At the DFT-HSE06 level, a (110)-oriented GdPtSi surface (space group I4$_{1}$md) (11.6 Å thick film) (remark: doubtful: it includes the strain energy of another functional's geometry) shows a γ$_{surf}$ of 1.35 J m⁻².
According to DFT-r2SCAN, a (010)-oriented TaSiC$_{2}$ surface (space group Cm) (4.9 Å thick film) has a mean nearest-neighbour distance of 1.885 Å, an extent of the slab's atomic coordinates along the surface normal of 3.393 Å and a minimum interatomic distance of 1.771 Å.
At the DFT-HSE06 level, TiV$_{5}$Mo$_{2}$ (space group I4/mmm) shows a DOS near E$_{F}$ (about ±0.4 eV) of 1.107 states/eV per atom.
According to r2SCAN+D3(BJ)-ATM, a tungsten substitutional on titanium in titanium trisulfide (space group P2$_{1}$/m) (1 of 8 replaced) has a computed max. energy gap near E$_{F}$ of 0.234 eV and a computed ε(lowest unoccupied) − ε(highest occupied) of 0.141 eV. Experimentally, undoped TiS3 (P21/m) has a band gap of 1.3 eV.
According to MS-PBEl, barium orthogermanate (space group I4/mmm) (remark: doubtful: it includes the strain energy of another functional's geometry) has a formation energy from the elements of -2.32 eV/atom.
At the r2SCAN+SOC level, MgAg3ZnGa (space group P21/m) shows an atomic volume of 17.0 Å³/atom.
According to DFT-PBEsol, Sc$_{4}$Pd$_{2}$AuGa (space group R$\bar{3}$m) has an atomic volume of 18.1 Å³/atom.
According to PET-OMat-S (machine-learned potential), HfTiMnRh (space group P4mm) has an atomic volume of 15.3 Å³/atom.
At the N12 level, NiC4N6 (space group P42/mnm) shows a computed ε(lowest unoccupied) − ε(highest occupied) of 1.111 eV.
At the rVV10 level, a sheet of SbSe2 (space group P-3m1) (3 layers) shows a cleavage energy of 0.53 J m⁻².
At the MS-B86bl level, Ge substituting for Si in Ba2SiO4 (space group P21/m) (1 in 8) shows a computed max. energy gap near E$_{F}$ of 4.976 eV and a computed ε(lowest unoccupied) − ε(highest occupied) of 4.976 eV.
At the DFT-r2SCAN level, a neutral hafnium vacancy defect in HfPtPd$_{2}$ (space group Cmcm) (32-atom simulation cell) shows an average outward relaxation of the first-neighbor shell around the defect of -0.021 Å and a largest displacement of a host atom of 0.054 Å.